Calculated properties

Crystal  Space group  Theory  Calculated band gap [eV]
ordered MgIn₁.₅Al₀.₅O₄  C2/m  HSE06 hybrid DFT  3.36
Rb₂PtSe₂  Immm  HSE06 hybrid DFT  2.06